First-principles data

At the HSE03 level, cubic Mn4Rh4BiSb3 (P-43m) shows a calculated energy gap of 0.00 eV.
According to HSE06 hybrid DFT, orthorhombic CsZnI3 (Cmc2_1) (at 1.5 GPa) has a calculated energy gap of 4.01 eV.
According to HISS, rhombohedral ScIn3GaN5 (R3m) has a calculated energy gap of 2.17 eV.
At the HSE06 hybrid DFT level, BaZrSiO5 (C2/c) shows a calculated energy gap of 5.68 eV.
At the DD-r2SCANH level, tetragonal Hg2SiS4 (I-42m) shows a calculated energy gap of 2.43 eV.
At the GGA-PBEsol level, c-boron nitride shows a calculated energy gap of 4.30 eV. Experiment gives it a band gap of 6.0 eV (cubic (zincblende), indirect).
According to r2SCAN meta-GGA, triclinic ZrSn7O16 (P1) has a calculated energy gap of 1.95 eV.
At the r2SCAN meta-GGA level, monoclinic Ba2ReH7 (Cm) (-0.8% biaxial strain parallel to (001)) shows a calculated energy gap of 1.69 eV.